{"compound": "clean p(2×2)-reconstructed Si(100) surface with buckled dimers", "system": "etch step (*Si)2(*SiF)SiF → the surface without it + SiF2(g) (SiF2 leaving, with its neighbour's F; once the site has reacted with 1 F2), surface unit cell of 1.18 nm²", "method": "HSE06-D3(BJ)//r2SCAN+rVV10", "remark": "r2SCAN+rVV10 missed its lab check on barriers; for the first to leave a perfect terrace; it's only for a move to another site; other bonds change too; the saddle may be that of another motion", "overall barrier (largest rise from any state to a later one, desorption included) [eV]": 5.00}
{"compound": "GaF3(01-12) at its fivefold site", "system": "ligand transfer F* + SiHCl(CH3)2 → Cl* + SiHF(CH3)2, which hands Cl to a top Ga atom (originally bonded to 5 F), surface unit cell of 2.01 nm²", "method": "ωB97M-V//r2SCAN+rVV10", "remark": "r2SCAN+rVV10 missed its lab check on barriers; the ligand ends on another atom", "overall barrier (largest rise from any state to a later one, desorption included) [eV]": 0.76}
{"compound": "N penetration into Ru(0001)", "system": "N areal density 1.7 nm⁻², from the energetically preferred site in the top 2.15 Å to that 2.15–4.3 Å below the surface", "method": "BEEF-vdW on rescaled rev-vdW-DF2 geometries", "overall barrier (without zero-point energy) [eV]": 2.36}
{"compound": "(101) surface of α-cristobalite SiO2 with a single-silanol density of 4.9 nm⁻²", "system": "etch step (*O)SnF3 + HF(g) + H2O(g) → *OH + H2O(g) + SnF4(g) (HF breaking the last Sn-O back bond, with H2O as the proton's relay; once the site has reacted with 2 HF; Sn in place of the reacting Si atom; the site also has a dative bond to *OH), 1.63 nm² supercell", "method": "r2SCAN+rVV10", "remark": "this method missed its lab check on barriers; a barrierless path may exist; a better way to the gas may need less; a higher saddle may lie on the way; a lower adsorbed state, with the proton already passed, may exist; a proton is already shared or passed in the adsorbed state; other bonds change too; the saddle covers only a later part of the step", "overall barrier (largest rise from any state to a later one, desorption included) [eV]": 2.96}
{"compound": "β-Si3N4(0001) surface with 6.0 NH2/nm² and 6.0 NH/nm²", "system": "reaction N-H* + Hf(NEt2)4 → N-Hf(NEt2)3* + HNEt2 (first ligand exchange), surface cell area 1.50 nm²", "method": "ωB97M-V//r2SCAN+rVV10", "remark": "r2SCAN+rVV10 missed its lab check on barriers; includes a rearrangement after desorption", "overall barrier (largest rise from any state to a later one, desorption included) [eV]": 1.21}
{"compound": "H penetration into Pd(111)", "system": "1.7 hydrogen atoms nm⁻², surface to subsurface (depth ≤ 2.15 Å), most stable site in each region", "method": "r2SCAN+rVV10 on rescaled rev-vdW-DF2 geometries", "overall barrier (without zero-point energy) [eV]": 0.42}
{"compound": "outward diffusion of C at the Ir(100) surface", "system": "1.7 C atoms/nm², from its most stable site 2.15 to 4.3 Å deep to that up to 2.15 Å deep", "method": "r2SCAN+rVV10 on rescaled rev-vdW-DF2 geometries", "remark": "the real surface reconstructs, unlike this one", "overall barrier (without zero-point energy) [eV]": 1.87}
{"compound": "C penetration into Mo(110)", "system": "1.8 carbon atoms nm⁻², surface to subsurface (depth ≤ 2.15 Å), most stable site in each region", "method": "rev-vdW-DF2", "overall barrier (without zero-point energy) [eV]": 1.63, "zero-point correction to the barrier [eV]": -0.01, "rate prefactor (300 °C) [s⁻¹]": 4.3e+12}
{"compound": "F-covered amorphous HfO2 (6.7 F atoms/nm²)", "system": "ligand transfer F* + NbCl5 → Cl* + NbFCl4, which hands Cl to a top Hf atom (originally bonded to 5 F and 1 O), surface unit cell of 1.19 nm²", "method": "RPBE//r2SCAN+rVV10", "remark": "r2SCAN+rVV10 missed its lab check on barriers; a higher saddle may lie on the way; a lower path may exist; one patch of a glass that a learned potential made; the barrier may be largely the molecule's release from another site; the ligand ends on another atom; the surface is metastable, as it has a lower form", "overall barrier (largest rise from any state to a later one, desorption included) [eV]": 1.17}
{"compound": "Cl-passivated Si(001)-(2×1)", "system": "reaction SiH4(g) + Cl* → H* + SiH3Cl(g) (exchange with a surface group; the two bonds swap partners) at a surface Ge atom next to Si, surface cell area 2.36 nm²", "method": "r2SCAN+rVV10", "remark": "not checked against measurements; includes a rearrangement after desorption; other bonds change too", "overall barrier (largest rise from any state to a later one, desorption included) [eV]": 1.36}
{"compound": "O penetration into Rh(110)", "system": "1.6 oxygen atoms nm⁻², surface to subsurface (depth ≤ 2.15 Å), most stable site in each region", "method": "rev-vdW-DF2", "overall barrier (without zero-point energy) [eV]": 3.69, "zero-point correction to the barrier [eV]": -0.01, "rate prefactor (300 °C) [s⁻¹]": 4.1e+12}
{"compound": "inward diffusion of B at the ferromagnetic Co(0001) surface", "system": "B areal density 2.1 nm⁻², from the energetically preferred site in the top 2.15 Å to that 2.15–4.3 Å below the surface", "method": "BEEF-vdW on rescaled rev-vdW-DF2 geometries", "remark": "not checked against measurements; a lower route may have been missed", "overall barrier (without zero-point energy) [eV]": 1.78}